Simulation summary

r²SCAN gives Ni₅ThSi₃(112) surface (space group Cmcm, no. 63) (no spin) a surface energy of 2.05 J/m2.
r²SCAN+rVV10 gives AlTe(0001) surface (space group P6₃/mmc, no. 194) a surface energy of 0.12 J/m2.
r²SCAN gives InSc₂(213̄0) surface (space group P6₃/mmc, no. 194) a surface energy of 1.28 J/m2.
r²SCAN+rVV10 gives the (001) surface of AgZnGaSe3 (space group I-42d) a surface energy of 0.57 J/m2.
r²SCAN predicts that V₅K₃O₁₄(112̄1) surface (space group P31m, no. 157) (remark: perhaps lowered by a distortion) has a surface energy of 0.51 J/m2.
r²SCAN gives Ir₂ThSi₂(104) surface (space group I4/mmm, no. 139) a surface energy of 1.75 J/m2.
r²SCAN gives Ni₁₂Nb₃Ti(010) surface (space group Pmm2, no. 25) (no spin) a surface energy of 2.70 J/m2.
r²SCAN predicts that CrNb₄Si₃(301) surface (space group I4/mcm, no. 140) has a surface energy of 2.48 J/m2.
r²SCAN+rVV10 predicts that Ga₃AsTe₃(010) surface (space group Cm, no. 8) has a surface energy of 0.50 J/m2.
r²SCAN gives Fe₃MnSi₄(112̄0) surface (space group R3, no. 146) a surface energy of 1.98 J/m2.
r²SCAN+rVV10 predicts that TiZr₂O₆(110) surface (space group P4₂/mnm, no. 136) has a surface energy of 1.04 J/m2.
r²SCAN predicts that CrMo₇(101̄0) surface (space group R3̄m, no. 166) has a surface energy of 3.09 J/m2.
r²SCAN gives ZrGa₂₄Si₅O₄₈(101) surface (space group P2/m, no. 10) a surface energy of 0.84 J/m2.
r²SCAN gives Zn₈Hg₇CaS₁₆(100) surface (space group P1, no. 1) (remark: may be polar) a surface energy of 0.47 J/m2.
r²SCAN predicts that Ga₅Co₂La(103) surface (space group Immm, no. 71) has a surface energy of 1.22 J/m2.
r²SCAN predicts that the (010) surface of CsAsTeO6 (space group Imma) (remark: may be polar) has a surface energy of 0.89 J/m2.
LDA gives Al₂TaHf₃C₂(011̄1) surface (space group P3m1, no. 156) a surface energy of 2.46 J/m2.
r²SCAN+rVV10 gives HgGeSe(110) surface (space group P2₁/m, no. 11) a surface energy of 0.36 J/m2.
r²SCAN gives Ga₂PdHf(110) surface (space group Pnma, no. 62) a surface energy of 1.61 J/m2.
PBEsol gives β-ZrSi(101) surface a surface energy of 1.82 J/m2.
r²SCAN gives W₂PbO₈(010) surface (space group P2/c, no. 13) a surface energy of 0.52 J/m2.
r²SCAN+U predicts that a (110)-oriented surface of kosmochlor (CrNaSi₂O₆) has a surface energy of 1.18 J/m2.
r²SCAN predicts that Hf₂GeP(101̄0) surface (space group P6₃/mmc, no. 194) has a surface energy of 1.32 J/m2.
r²SCAN gives NbAgCs₂S₄(013) surface (space group Fddd, no. 70) a surface energy of 0.19 J/m2.
r²SCAN predicts that Ba₃Si₆O₉N₄(0001) surface (space group P3, no. 143) (remark: may be polar) has a surface energy of 1.30 J/m2.
r²SCAN gives the (131) surface of BaMg10Al2 (space group Fmmm) a surface energy of 0.81 J/m2.
r²SCAN+U predicts that Ca₃Ni₄VS₈O₃₂(111̄) surface (space group C2/m, no. 12) has a surface energy of 0.66 J/m2.
r²SCAN gives the (0001) surface of alpha-Ti (space group P63/mmc) a surface energy of 2.20 J/m2. Experiment gives Ti (P63/mmc) a mean surface energy of 1.7 J/m².
r²SCAN predicts that D8m W₅Si₃(211) surface has a surface energy of 2.45 J/m2.
PBEsol gives the (110) surface of V (space group Im-3m) a surface energy of 2.69 J/m2. Experimentally, V (bcc, Im-3m) has a mean surface energy of 2.5 J/m².
r²SCAN gives the (041) surface of LaO(O2) (space group Cmcm) a surface energy of 0.73 J/m2.
r²SCAN predicts that AlTi₂HfN(011) surface (space group Cmcm, no. 63) has a surface energy of 2.17 J/m2.